LDA run on ordered Ga0.25Al0.75Sb [Pmm2] (remark: doubtful: it includes the strain energy of another functional's geometry) finished: heat of formation = 0.1 eV atom⁻¹
revTPSS run on ordered Sn0.3Si0.7 [R3m] (remark: doubtful: it includes the strain energy of another functional's geometry) finished: heat of formation = 0.2 eV atom⁻¹
PBE+U run on KNiHfF7 [Cmcm] finished: heat of formation = -3.4 eV atom⁻¹
MS2 run on ordered Ge0.875Si0.125 [P3m1] (remark: doubtful: it includes the strain energy of another functional's geometry) finished: heat of formation = 0.0 eV atom⁻¹
PBE+D3(BJ) run on AsScSeTe2 [R3m] finished: heat of formation = -0.7 eV atom⁻¹
PET-OMat-S (machine-learned potential) run on Li2CrCoP2 [P-4m2] finished: heat of formation = -0.6 eV atom⁻¹
PBE run on cubic perovskite PbSnO3 [Pm-3m], started as Pmmm finished: heat of formation = -1.3 eV atom⁻¹
MACE-MPA-0 (machine-learned potential) run on Sn2Ge5Si5 [Pm] finished: heat of formation = 0.1 eV atom⁻¹